DFT results

When a randomly substituted solid solution of Hf(S1−xSex)2 (x = 0.111) in P-3m1 is calculated with r2SCAN+rVV10, the formation energy is -1.78 eV/atom.